According to PET-OMat-S (machine-learned potential), AlGaS3 [R3c] has a Voigt–Reuss–Hill shear modulus of 37.69 GPa, a Hill-averaged Young's modulus of 99.12 GPa, an elastic tensor component C11 of 154.1 GPa, an elastic tensor component C12 of 69.48 GPa, an elastic tensor component C13 of 50.98 GPa and an elastic tensor component C33 of 154.2 GPa.

At the MACE-MPA-0 (machine-learned potential) level, a V_{Cu}⁰ center in Cu2GaPt9 [P4/mmm] (vs. pure elements, 48 atoms/cell) shows an energy of formation of 1.23 eV.

At the HSE06 hybrid DFT level, the (110) surface of RbLiZnO2 [C2/m] (12.7 Å film) shows a γ_surf of 0.79 J/m2.

At the r2SCAN meta-GGA level, a V_{Ge}⁰ center (site 4 of 8) in Ge4Sn3 [Cm] (cell size N_atoms = 42) shows a mean radial displacement of the defect's first coordination shell (positive outward) of -0.582 Å and a maximum change in position of a host atom of 2.171 Å.

At the DD-r2SCANH level, a Rh_{Ir} center in Ba3C3IrN3 [P63/m] (1/4 substitution) shows a calculated largest energy gap near the Fermi level of 1.387 eV and a calculated energy gap between occupied and unoccupied states of 1.387 eV.

According to vdW-DF2, a V_{Sn}⁰ center in IrSn4 [C2/m] (30-atom supercell, Ir-rich conditions) (remark: doubtful: it includes the strain energy of another functional's geometry) has an energy of formation of 0.05 eV.

At the r2SCAN+SOC level, HfInPd2 [P4/mmm] shows a DOS near EF (about ±0.4 eV) of 0.457 states/eV per atom.

According to r2SCAN meta-GGA, SrY2Te4 [Cmcm] has a formation energy of -1.79 eV atom⁻¹.

According to r2SCAN+SOC, the (10-10) face of ReSiTa [P-62m] (d_slab = 11.8 Å) has a DOS near EF (about ±0.2 eV) of 0.344 states/eV per atom.

According to PET-OMat-S (machine-learned potential), the (110) face of CrIr [P4/mmm] (d_slab = 16.8 Å) has a γ_surf of 2.92 J/m2.

According to r2SCAN meta-GGA, As4Nb3Se4Ta [C2] has a DOS near EF (about ±0.4 eV) of 0.539 states/eV per atom.

According to r2SCAN meta-GGA, a S_{P} center in P2Pt2SrY [P-3m1] (1/8 substitution) has a DOS near EF (about ±0.4 eV) of 0.244 states/eV per atom.